Computed values

crystal, symmetry, system, theory, remark, result
VAlO3(0001) slab, R-3, slab thickness = 4.5 Å, PBEsol, -, total magnetic moment per atom 0.4 μB per atom
lanthanum aluminum germanide, -, "(110) surface slab, thickness of about 8 Å, with substitution of the outermost Al by Sn", LDA, -, work function φ 3.8 eV
RuCo3Ni2, Pmmm, "(110) surface, 4.1 Å film", r²SCAN, -, density of states within about 0.2 eV of the Fermi energy 0.931 states/eV per atom; electron spin polarization in an energy window around EF -40.72 %; maximum local spin moment 1.996 μ_B
Na2TaNbO6, R3, -, MACE-MPA-0 (machine-learned potential), -, elastic constant C44 47.40 GPa; highest zone-center phonon frequency of the computed cell 906.0 cm-1; νH 0.278; longitudinal sound velocity vl (polycrystalline) 5.805 km/s; polycrystalline shear wave velocity 3.218 km/s; elastic-constant Debye temperature TD 461.1 K
titanium monosilicide, Cmmm, "Si_Ti⁰, supercell of 32 atoms", PBE, -, density of states within about 0.4 eV of the Fermi energy 0.588 states/eV per atom
Bi2Se3, -, "neutral Se vacancy (3-fold site) in a sheet, 35-atom cell", PBE, -, ionization potential 5.3 eV
sodium tetrafluoroaurate(III), I4/mcm, "V_F⁰, 24-atom supercell, referenced to the pure elements", PBE, doubtful: it includes the strain energy of another functional's geometry, energy of formation 2.7 eV
FePtNi, P3m1, -, PET-OMat-S (machine-learned potential), -, lowest zone-centre optic mode frequency (negative when imaginary) 84.76 cm-1
CdSe, Fm-3m, "(001) surface, 17.2 Å film", PBEsol, doubtful, density of states within about 0.2 eV of the Fermi energy 0.211 states/eV per atom
Cd2PCl, R3m, -, BLYP, -, calculated electronic band gap 0.0 eV
Ga2AlP2As, Cm, -, PBE0@PBE, -, calculated electronic band gap 2.8 eV
Ga2AlAsSb2, Imm2, -, PBEsol, doubtful: the gap is so narrow that the bands may be inverted, average electron effective mass 0.03 m₀